DFT results

MgB2C6 (Cmce) was studied in r2SCAN meta-GGA, where its energy of formation equals 0.0 eV per atom.

Ni4Pd13Sn3 (P4/mmm) (double counting: fixed, bands: r2scan, kelvin: 600) was studied in r2SCAN+DMFT at 600 K with a fixed double counting, paramagnetic, where its paramagnet's gap by DMFT equals 0.0 eV, its paramagnet's largest lasting local moment along one axis by DMFT equals 0.59 μB and its largest instantaneous local moment along one axis by DMFT equals 1.05 μB.

the copper scandium zirconium sulfide CuScZrS4 (Imma) was studied in r2SCAN meta-GGA, where its density equals 3.85 g/cm³, its energy above competing phases equals -31 meV/atom and its cohesive energy equals 5.29 eV/atom.

the lutetium silver bromide LuAg3Br6 (C2/c) was studied in r2SCAN+rVV10, where its volume equals 28 Å³ per atom.

ordered Sc0.75Al0.25N (R-3m) was studied in r2SCAN meta-GGA, where its net moment equals 0.0 μB per atom.

RhSbS3 (R-3) was studied in vdW-DF3-opt2, where its calculated band gap equals 0.2 eV.

Within r2SCAN+rVV10, the tungsten selenide WSe3 (P212121) is found to have a net moment of 0.0 μB per atom.

Within r2SCAN meta-GGA, VCrMn4Co6B6 (Amm2) is found to have a net moment of 1.1 μB per atom.

Within rev-vdW-DF2, Si2Te3 (C2/c) is found to have a volume of 32 Å³ per atom.

Within an optimally tuned hybrid (PBE-based, with a spin-orbit correction), LiLuScTaO6 (R3) is found to have a calculated excess of the least direct gap over the band gap, by the optimally tuned hybrid of 0.01 eV.

Rb7LiGe6Si2 (Pa-3) was studied in r2SCAN meta-GGA, where its volume equals 35 Å³ per atom.

Within r2SCAN+rVV10, the copper magnesium chromium telluride CuMgCrTe3 (P-6c2) is found to have a density of 5.92 g/cm³ and a cohesive energy of 3.33 eV/atom.

Within HSE06 hybrid DFT, the calcium palladium rhodium fluoride Ca4Pd3RhF16 (P-1) is found to have a calculated least direct gap of 2.60 eV, a density of 4.33 g/cm³ and an energy above competing phases of 57 meV/atom.

Within r2SCAN+rVV10, HfSiF8 (Cccm) is found to have a density of 4.70 g/cm³, an energy above competing phases of 59 meV/atom and a cohesive energy of 5.56 eV/atom.

pseudobrookite-type Ti3O5 was studied in HSE06 hybrid DFT, where its net moment equals 0.0 μB per atom.

Within r2SCAN meta-GGA, the hafnium iron silicide HfFe4Si2 (Pnnm) is found to have a bulk modulus of 165 GPa.